Computed values

Q: What does harmonic transition-state theory on r2SCAN+rVV10//rev-vdW-DF2 give for the decomposition of surface-bound PF2 to surface-bound PF and fluorine adatom on Mo(110) (remark: the same calculation in rev-vdW-DF2 missed its lab check on barriers)?
A: The log10 of the forward rate constant in s⁻¹ (200 °C) is 12.1, the log10 of the forward rate constant in s⁻¹ (300 °C) is 12.1, the log10 of the forward rate constant in s⁻¹ (400 °C) is 12.2 and the log10 of the backward rate constant in s⁻¹ (300 °C, per site at unit coverages) is -0.4.

Task: estimate the DD-PBE0 on HSE06 geometries result for Ge on N's site in wurtzite AlN (space group P63mc) (charge +1, spin 1, about Cs symmetry, nucleus: Al with 4 N at 1.86 to 1.93 Å, 4.71 Å from the atom with the most spin, mean of 2 alike) (remark: the isotropic part lacks core polarization).
Answer: isotropic ²⁷Al hyperfine coupling a 5.88 MHz and axial ²⁷Al hyperfine coupling b (A∥ = a + 2b) 0.98 MHz

Task: estimate the PBEsol ΔSCF on r2SCAN+rVV10 geometries result for an F atom (bonded to C; F-C 1.34 Å; one of 3 alike) of intact adsorbed hexafluoroacetylacetone (enol) on bare Ru(0001) (coverage 0.99 per nm²) (remark: not checked against measurements).
Answer: core-level F 1s binding-energy shift (relative to F bonded to C in gaseous Hhfac, 1.34 Å from its heavy neighbour, after adding the adsorbate-free surface's work function) -1.92 eV

Task: estimate the ωB97X-D3(BJ) result for the transition state for gas-phase abstraction from SiH4 by atomic hydrogen to give SiH3 and H2 (doublet path).
Answer: magnitude of the imaginary frequency 1078 cm-1, total Hirshfeld charge on the first reactant's atoms 0.02 e and net spin population on the first reactant's atoms 0.37

Task: estimate the r²SCAN result for a Si dangling bond (backed by three Si, a model of the Pb1 centre) near the interface of interface between SiO2 and Si(001) in model 2 (1.1 Å into the Si from interface 2) (remark: one site in one model; one charge is only metastable; the same calculation in HSE06 failed its lab check).
Answer: transition level above valence band of Si (+1/0) -0.17 eV and transition level above valence band of Si (0/-1) 0.86 eV

Q: What does r²SCAN give for a Ga atom (neighbours O at 1.81, 1.82 and 1.84 Å; nearest metal In at 3.20 Å; 1.93 Å from the defect) with the most spin in its sphere at an O vacancy (charge +1; the missing O was bonded to 2 In and 1 Ga; nearest metals Ga at 1.9 Å, In at 2.0 Å, In at 2.7 Å, In at 3.3 Å and In at 3.5 Å) in indium gallium oxide (amorphous, 2 In per 1 Ga) (remark: not checked against measurements; a learned potential made the glass; it may ionize in a larger cell; this method's Ga and In couplings were 30 to 70% too small in two measured radicals; the isotropic part lacks core polarization; this form is never the stable one in HSE06)?
A: The isotropic ⁶⁹Ga hyperfine coupling is 1161 MHz, the principal ⁶⁹Ga hyperfine value (smallest in size) is 1106 MHz, the principal ⁶⁹Ga hyperfine value (middle in size) is 1108 MHz and the principal ⁶⁹Ga hyperfine value (largest in size) is 1269 MHz.

Task: estimate the PBE0-D3(BJ)/SMD//B3LYP-D4 with no outer waters result for the aqueous conversion of [MoO3F2(H2O)]²⁻ (distorted octahedral, singlet) to [MoO2F2(OH)2]²⁻ (octahedral, singlet) (balanced by liquid water) (remark: not checked against measurements).
Answer: standard Gibbs energy change at 25 °C 8.7 kJ/mol

Q: What does RPBE//rev-vdW-DF2 give for the decomposition of surface-bound AlCl3 to surface-bound AlCl2 and chlorine adatom on Rh(111)?
A: The activation barrier from the adsorbed reactant is 0.15 eV and the energy of the transition state relative to the gas-phase reactant is -0.78 eV.